First-principles data

B2GP-PLYP-D3(BJ)//ωB97X-D3(BJ) gives the gas-phase ion-pair formation e⁻ + SbMe2(OSiMe3) → SbMe2⁺ + OSiMe3⁻ + e⁻ (remark: not checked against measurements) a thermochemical threshold energy at 0 K of 8.32 eV.